Calculated properties

According to G0W0@ωB97X-D3(BJ)//ωB97X-D3(BJ), gaseous WOCl4(OH2) (name: aquatetrachlorooxotungsten) (remark: not checked against measurements) has a vertical ionization energy from occupied level 7 (counted from the HOMO, degenerate levels as one) of 13.2 eV, a vertical ionization energy from occupied level 8 (counted from the HOMO, degenerate levels as one) of 13.9 eV, a vertical ionization energy from occupied level 9 (counted from the HOMO, degenerate levels as one) of 14.0 eV, a vertical ionization energy from occupied level 10 (counted from the HOMO, degenerate levels as one) of 14.7 eV, a vertical ionization energy from occupied level 11 (counted from the HOMO, degenerate levels as one) of 14.7 eV and a vertical ionization energy from occupied level 12 (counted from the HOMO, degenerate levels as one) of 14.9 eV.
At the HSE06-D3(BJ)//r2SCAN+rVV10 level, the etch step (*Ge)(*Si)(*SiCl)GeCl + Cl(g) → (*Si)(*SiCl)GeCl2 + *Ge• (Cl• breaking the Ge-Ge back bond) on Si0.5Ge0.5(100)-(2×1) with its dimer atoms each bearing one Cl (at a site where one Ge atom starts bonded to Cl at 2.16, Si at 2.41, Si at 2.47, Ge at 2.44 Å, 1.22 nm² cell) (remark: not checked against measurements; its electronic state is in doubt; one random arrangement of the alloy; other bonds change too; without the halogen atom's spin-orbit coupling) shows a ΔE_rxn (separated reactants → product) of -1.18 eV.
At the ωB97M-V//r2SCAN+rVV10 level, the etch step (*O)2SiF2 + HCl(g) + H2O(g) → (*O)SiClF2 + *OH + H2O(g) (HCl breaking the Si-O back bond, with H2O as the proton's relay; once the site has reacted with 1 HF) on amorphous SiO2 with 4.1 OH per nm² (at a site where one Si atom starts bonded to F at 1.57, F at 1.58, O at 1.59, O at 1.61 Å, 1.45 nm² cell) (remark: not checked against measurements; a proton is already shared or passed in the adsorbed state; one patch of a glass that a learned potential made; one site of one small amorphous model; the surface is metastable, as it has a lower form) shows a total binding energy of the two co-adsorbed molecules before reaction (negative if bound) of -1.03 eV.
According to r2SCAN + T-matrix and Boltzmann transport, Mo at the In position in zinc-blende InAs (space group F-43m) (charge +1, 2 unpaired electrons, no free-carrier scattering, 1e20 defects/cm³) (remark: this method missed its lab check on dopants that give free carriers; leaves out scattering by the defect's spin or reorientation; the host's gap nearly or wholly closes in this functional) has a lattice thermal conductivity at room temperature with defect scattering from the mass difference only of 23.6 W/(m K).
At the r2SCAN level, a Ga atom (bonded to 4 O; 3.33 Å from the defect) at an O vacancy holding two H (charge 0; as two H on metals; the missing O was bonded to 3 Ga; nearest metals Ga at 1.8 Å, Ga at 2.1 Å, Ga at 2.2 Å, Zn at 3.4 Å and Ga at 3.5 Å) in amorphous gallium zinc oxide with an atomic Ga:Zn ratio of 2:1 (remark: not checked against measurements; a learned potential made the glass; with the core hole its sign may differ) shows an initial-state ΔBE(Ga 1s) vs. the Ga mean in the defect-free film of -0.10 eV and an initial-state contribution to the Ga 1s binding energy shift, referenced to the same atom with no defect present of 0.05 eV.
According to optB88-vdW on rev-vdW-DF2 geometries, an ordered monolayer of the thiol C12H10S (R-SH → RS* + ½ H2, R = biphenyl-4-yl) on adsorbate-free Ir(111) surface (5.24 molecules per nm², 2 per cell) (remark: not checked against measurements; a thicker slab probably binds a little more strongly) has an energy of reaction per attached molecule starting from the unfunctionalised substrate and the gas (negative if downhill) of -2.01 eV.
At the r2SCAN level, oxygen interstitial near the heterointerface of an amorphous Al2O3 film on amorphous SiO2 (0.9 Å into the amorphous Al2O3 from interface 2, bonded to 4 Al at charge +2, bonded to 4 Al at charge -2) (remark: one site in one model; the glass itself may hold the carrier; the defect moves or rebonds away from this site; the same calculation in HSE06 missed its lab check) shows a thermodynamic charge-state transition energy (0/-2) measured from the valence band top of amorphous Al2O3 of 0.53 eV.
At the ωB97X-D3(BJ) level, the protonolysis reaction Sn(CH3)2F2(g) + HF(g) → Sn(CH3)F3(g) + CH4(g) shows a d(Sn-C) for the reacting bond of reactant 1 of 2.10 Å, a Mayer bond order (MBO) of the reactive Sn–C bond in the first reactant of 1.07, a Hirshfeld partial charge on the Sn atom of the first reactant of 0.70 e, a length of the reacting H–F bond in the second reactant of 0.93 Å and a MBO of the reacting H–F bond in reactant 2 of 0.97.